Computed values

Formula & Space group & System & measured & Method & Remark & Result \\
\hline
Ga2TeSe & P63mc & - & - & PET-OMAD-S+D3(BJ) (machine-learned potential) & - & Hill shear modulus 21.38 GPa; Young's modulus (Voigt–Reuss–Hill average) 53.71 GPa; single-crystal elastic constant C11 85.15 GPa; single-crystal elastic constant C12 25.37 GPa; single-crystal elastic constant C13 15.48 GPa; single-crystal elastic constant C33 56.74 GPa \\
CrZn3As2Cl2 & Cmm2 & +4.5% shear strain between [010] and [001] & - & DFT (PBEsol) & - & avg. NN distance rNN 2.427 Å; smallest first-neighbour distance of chromium 2.438 Å; maximum distance from Cr to its first-shell neighbors 2.822 Å \\
Cs2SnI6 & Fm-3m & -2% uniaxial strain along [001] & - & PET-OMAD-S+D3(BJ) (machine-learned potential) & without LO-TO splitting & maximum zone-center phonon frequency (no LO-TO splitting) 170 cm^-1 \\
CuAl₃ & P4/mmm, tetragonal & - & - & r2SCAN meta-GGA & - & electronic density of states near the Fermi level (within about 0.2 eV) 0.279 states/eV per atom; mean carrier speed at the Fermi energy 11.50 10⁵ m/s \\
tetragonal TiH₂ & - & - & - & RPBE & doubtful: it includes the strain energy of another functional's geometry & E − E_fluorite -1.91 meV/atom \\
V₂WMoS₈ & P6̄m2, hexagonal & uniaxial strain ∥ [11̄00]: +2% & - & DFT (PBE) & - & electronic density of states near the Fermi level (within about 0.4 eV) 0.266 states/eV per atom; spin polarization P close to the Fermi level -24.82 %; maximum site-projected spin moment 0.941 μ_B \\
zinc-blende InP & - & -2.25% axial strain along [110] at fixed cross-section & - & optB88-vdW & - & lowest ω_opt(Γ) (< 0 if imaginary) 292.5 cm^-1 \\
MgTe & P63mc & - & MgTe (zincblende, F-43m): band gap 3.4 eV (direct, low temperature) & DFT (PBE) & - & theoretical band gap 2.50 eV \\
InHg3O2 & Pmma & - & - & DFT (PBE) & - & ΔEf -0.19 eV atom⁻¹ \\
CdCo3O4 & P3m1 & - & - & PW91 & not the ground state & ΔEf -0.81 eV atom⁻¹ \\
Ba2CuTeO6 & I4/mmm & - & - & DFT (PBEsol) & - & lattice parameter a 5.658 Å; crystallographic density Dx 7.004 g/cm³; avg. NN distance rNN 2.133 Å \\
Ga2NP & Cm & +1% uniaxial strain along [001] & - & PBE+D3(BJ) & - & theoretical band gap 0.00 eV \\